francium zirconium sulfide Fr2ZrS3 (Cmcm); r2SCAN+rVV10 shifted to the HSE06 gap; direct absorption edge (α = 1 μm⁻¹): 2.77 eV; calculated absorption onset energy minus bandgap: 0.01 eV; direct absorption edge (α = 10 μm⁻¹): 2.88 eV; direct absorption coefficient at 589 nm: 0.00 per μm; theoretical maximum power conversion efficiency of a 0.5 μm thick solar cell from direct absorption: 7.5 %
actinium sesquioxide (P-3m1); r2SCAN shifted to the HSE06 gap; direct absorption edge (α = 1 μm⁻¹): 5.30 eV; calculated absorption onset energy minus bandgap: 0.36 eV; direct absorption edge (α = 10 μm⁻¹): 5.58 eV; direct absorption coefficient at 589 nm: 0.00 per μm; theoretical maximum power conversion efficiency of a 0.5 μm thick solar cell from direct absorption: 0.0 %
γ-LiFeO2 (I41/amd); r2SCAN+U shifted to the HSE06 gap; direct absorption edge (α = 1 μm⁻¹): 3.55 eV; calculated absorption onset energy minus bandgap: 0.13 eV; direct absorption edge (α = 10 μm⁻¹): 3.70 eV; direct absorption coefficient at 589 nm: 0.00 per μm; theoretical maximum power conversion efficiency of a 0.5 μm thick solar cell from direct absorption: 1.0 %
Li2ZnSiSe4 (Pc); r2SCAN shifted to the HSE06 gap; direct absorption edge (α = 1 μm⁻¹): 3.89 eV; calculated absorption onset energy minus bandgap: 0.13 eV; direct absorption edge (α = 10 μm⁻¹): 4.20 eV; direct absorption coefficient at 589 nm: 0.00 per μm; theoretical maximum power conversion efficiency of a 0.5 μm thick solar cell from direct absorption: 0.1 %